{"compound": "TiVSnS6", "system": "sheet, +2% biaxial strain in its plane", "method": "GGA-PBEsol", "average nearest-neighbour interatomic distance [angstrom]": 2.396, "vertical height h between the lowest and highest atoms [angstrom]": 2.883, "shortest Ti nearest-neighbour distance [angstrom]": 2.383, "d_max from Ti to its first coordination shell [angstrom]": 2.484}
{"compound": "F2 H1 P1", "space_group": "P212121, No. 19", "system": "under biaxial strain of -2.25% in the (001) plane, other dimensions fixed", "method": "r2SCAN+D3(BJ)", "average nearest-neighbour interatomic distance [angstrom]": 1.506, "shortest F nearest-neighbour distance [angstrom]": 1.598, "d_max from F to its first coordination shell [angstrom]": 1.614}
{"compound": "CuPt-ordered Ga2AsSb", "space_group": "R3m", "system": "on the lattice of Al2AsSb", "method": "GGA-PBE", "average nearest-neighbour interatomic distance [angstrom]": 2.543, "mean bond length between the Ga site and its 4 nearest neighbours [angstrom]": 2.591}
{"compound": "Mo2 S1 Se7 V2", "space_group": "P3m1, No. 156", "system": "at the lattice parameters of Nb2Mo2SSe7", "method": "rev-vdW-DF2", "average nearest-neighbour interatomic distance [angstrom]": 2.511, "mean bond length between the V site and its 6 nearest neighbours [angstrom]": 2.482}
{"compound": "Al6N5P", "space_group": "Cm", "system": "-3% biaxial strain in the (001) plane, other dimensions held", "method": "GGA-PBE", "average nearest-neighbour interatomic distance [angstrom]": 1.908, "shortest P nearest-neighbour distance [angstrom]": 2.159, "d_max from P to its first coordination shell [angstrom]": 2.212}
{"compound": "platinum diselenide", "system": "two-dimensional crystal, uniaxial strain of -1.2% in the sheet plane, transverse to the shortest primitive vector", "method": "GGA-PBEsol", "average nearest-neighbour interatomic distance [angstrom]": 2.491, "vertical height h between the lowest and highest atoms [angstrom]": 2.611, "shortest Pt nearest-neighbour distance [angstrom]": 2.491, "d_max from Pt to its first coordination shell [angstrom]": 2.498, "in-plane strain perpendicular to the loading direction [%]": 0.342}
{"compound": "Hf2 O9 Sn1 Sr3", "space_group": "P4/mmm, No. 123", "system": "sheared by +3.6% between the [110] and [001] axes", "method": "GGA-PBE", "average nearest-neighbour interatomic distance [angstrom]": 2.222, "shortest O nearest-neighbour distance [angstrom]": 2.046, "d_max from O to its first coordination shell [angstrom]": 2.069}
{"compound": "ordered Ta0.75Nb0.25Se2", "system": "two-dimensional crystal", "method": "DFT-LDA", "average nearest-neighbour interatomic distance [angstrom]": 2.533, "vertical height h between the lowest and highest atoms [angstrom]": 3.473, "a-axis length [angstrom]": 3.401, "unit cell dimension b [angstrom]": 11.74, "mean bond length between the Nb site and its 6 nearest neighbours [angstrom]": 2.598}
{"compound": "Hf1 N6 Ti5", "space_group": "P-1, No. 2", "system": "under biaxial strain of +2.4% in the (100) plane, other dimensions fixed", "method": "r²SCAN", "average nearest-neighbour interatomic distance [angstrom]": 2.111, "shortest Hf nearest-neighbour distance [angstrom]": 2.182, "d_max from Hf to its first coordination shell [angstrom]": 2.219}
{"compound": "BNbO4", "space_group": "I41/amd", "system": "+1.5% shear strain between [110] and [001]", "method": "GGA-PBE", "average nearest-neighbour interatomic distance [angstrom]": 1.574, "shortest B nearest-neighbour distance [angstrom]": 1.474, "d_max from B to its first coordination shell [angstrom]": 1.481}
{"compound": "rock-salt TlBr", "space_group": "Fm-3m", "system": "on the lattice of TlCl", "method": "GGA-PBE", "average nearest-neighbour interatomic distance [angstrom]": 3.264, "mean bond length between the Br site and its 6 nearest neighbours [angstrom]": 3.264}
{"compound": "sinoite (disilicon dinitride oxide)", "system": "under biaxial strain of +1% in the (001) plane, other dimensions fixed", "method": "GGA-PBE", "average nearest-neighbour interatomic distance [angstrom]": 1.683, "shortest Si nearest-neighbour distance [angstrom]": 1.646, "d_max from Si to its first coordination shell [angstrom]": 1.752}
{"compound": "Hf3TiS8", "system": "sheet, +2% biaxial strain in its plane", "method": "GGA-PBEsol", "average nearest-neighbour interatomic distance [angstrom]": 2.494, "vertical height h between the lowest and highest atoms [angstrom]": 2.889, "shortest Hf nearest-neighbour distance [angstrom]": 2.517, "d_max from Hf to its first coordination shell [angstrom]": 2.557}
{"compound": "TaMo", "space_group": "Pm-3m", "system": "+1.5% biaxial strain in the (111) plane, other dimensions held", "method": "GGA-PBE", "average nearest-neighbour interatomic distance [angstrom]": 2.797, "shortest Ta nearest-neighbour distance [angstrom]": 2.797, "d_max from Ta to its first coordination shell [angstrom]": 2.834}
{"compound": "Hf3 P2 S3", "space_group": "P-62m, No. 189", "system": "under biaxial strain of -4.5% in the (0001) plane, other dimensions fixed", "method": "GGA-PBE", "average nearest-neighbour interatomic distance [angstrom]": 2.478, "shortest Hf nearest-neighbour distance [angstrom]": 2.395, "d_max from Hf to its first coordination shell [angstrom]": 2.726}
{"compound": "Rb3K3Cu2O2", "space_group": "P-4m2", "system": "on the lattice of Rb3K3Au2O2", "method": "GGA-PBE", "average nearest-neighbour interatomic distance [angstrom]": 2.941, "mean bond length between the Cu site and its 12 nearest neighbours [angstrom]": 3.872}